* Y4Zr3O12 in P1, #1: r2SCAN meta-GGA (remark: signs depend on the cell's orientation) piezoelectric strain constant d31 1.5 pC/N, piezoelectric strain constant d32 -4.2 pC/N, piezoelectric strain constant d33 0.7 pC/N, piezoelectric strain constant d34 2.2 pC/N, piezoelectric strain constant d35 2.1 pC/N, piezoelectric strain constant d36 2.4 pC/N
* Ba2ScAlTe5 in Cmc2_1, #36, 300 K: r²SCAN+rVV10 median vg of heat-carrying phonons along the κ_max direction 1.3 km s⁻¹, median heat-carrier lifetime in the most thermally conductive direction 9.7 ps
* CaMn2Sb2 in P-3m1, #164, 300 K: r²SCAN+rVV10 lattice thermal conductivity 5.8 W/(m K), isotopically pure lattice thermal conductivity 5.8 W/(m K), lattice thermal conductivity including grain-boundary scattering (100 nm grains) 3.8 W/(m K), lattice thermal diffusivity 3.8 mm²/s, heat capacity at constant volume (Cv) 1.53 MJ/(m³ K), anharmonic phonon linewidth as a percentage of phonon frequency (weighted by heat capacity) 0.98
* Sr2GaTaO6 in C2/m, #12, 600 K: r2SCAN meta-GGA κL along a in a single 100 nm grain 2.4 W/(m K), lattice thermal conductivity κL of an individual 100 nm crystallite along the b axis 2.5 W/(m K), lattice contribution to the thermal conductivity along c within one grain of size 100 nm 2.6 W/(m K)
* TeSeO4 in Cc, #9, electron carriers: HSE06 with spin–orbit coupling Seebeck coefficient (1e+18 cm⁻³ doping, 600 K) -665 μV K⁻¹, Seebeck coefficient (1e+19 cm⁻³ doping, 600 K) -466 μV K⁻¹, Seebeck coefficient (1e+20 cm⁻³ doping, 600 K) -270 μV K⁻¹, Seebeck coefficient (1e+21 cm⁻³ doping, 600 K) -91 μV K⁻¹
* MnZrF6·5H2O in C2: r²SCAN+U+rVV10 spontaneous polarisation 0.7 μC cm⁻², upper bound on the polarization switching barrier 38.5 meV/atom, upper bound on the polar well depth 30.1 meV/atom, energy difference ΔE (non-polar reference minus polar structure) 30.1 meV/atom
* zircon-type TmPO4, hole-type charge carriers: r²SCAN with spin–orbit coupling peak relaxation-time-normalized power factor at 300 K 14 ×10¹⁰ W/(m K² s), peak relaxation-time-normalized power factor at 600 K 44 ×10¹⁰ W/(m K² s), peak relaxation-time-normalized power factor at 900 K 62 ×10¹⁰ W/(m K² s)
* GdB3O6 in C2/c: r2SCAN meta-GGA mean on-site interatomic force constant (IFC) for Gd 201 N/m, mean on-site interatomic force constant (IFC) for B 594 N/m, mean on-site interatomic force constant (IFC) for O 396 N/m
* PrCl2F in P63/mmc: r2SCAN meta-GGA mean ε∞ 3.10, average static dielectric constant 7.2, mean energy ⟨ħω⟩ of the polar phonon modes 35 meV, average phonon energy 24 meV
* PdSe2 in P21/c, at 600 K: r²SCAN+rVV10 median vg of heat-carrying phonons along the κ_max direction 2.3 km s⁻¹, median heat-carrier lifetime in the most thermally conductive direction 9.1 ps
* Y6PdBr10 in P-1: r²SCAN+rVV10 and r²SCAN average ħω_LO 22 meV
* LuInO3 in P6_3cm, #185, 300 K: r2SCAN meta-GGA frequency below which phonons contribute 50% of κL 50 cm⁻¹, frequency below which phonons contribute 90% of κL 122 cm⁻¹